| Crystal | Space group | Method | avg. distance from Hg to its 12 NNs [angstrom] |
|---|---|---|---|
| Mg2HgHf3Ti3Ag3 | Cmm2 | PBEsol | 2.971 |